Calculated properties

compound, system, functional, remark, atoms-in-molecules (AIM) charge on Ir in the ground state [e], "net Bader charge of the core-ionized iridium atom, core-hole charge included [e]", highest minus lowest initial-state Ir 4f7/2 core-level shift (CLS) among like atoms [eV]
bare Ir(111) surface, "surface Ir atom (bonded to 9 Ir, and to C and Co of the adsorbate; 0.2 Å above the adsorbate-free surface's top heavy atom; one of 2 alike) beside the adsorbed product of the step CoCp(CO)2 → Co(C5H5)(CO)* + CO*, surface coverage 0.98 nm⁻²", r²SCAN on r²SCAN+rVV10 geometries, the product may have lower forms, -0.01, -0.16, 0.31